DFT results

PBE+D3(BJ) run on ZrVS4 (space group P-6m2) finished: formation energy = -1.16 eV atom⁻¹
PBEsol run on Ni2Ga2N (space group P4/mmm) finished: formation energy = 0.28 eV atom⁻¹